compound & symmetry & theory & result & expt. \\
\hline
intermetallic Tl$_7$Bi & I4/mmm, no. 139 & r2SCAN+rVV10 & density 11.51 g/cm³; energy above competing phases 1 meV/atom; cohesive energy 2.39 eV/atom; states at Fermi level 0.42 per eV per atom & - \\
scandium orthovanadate & Cmcm, no. 63 & r2SCAN & density 3.40 g/cm³; energy above competing phases 13 meV/atom; cohesive energy 6.47 eV/atom & ScVO4 (I41/amd): density = 3600 kg/m³ \\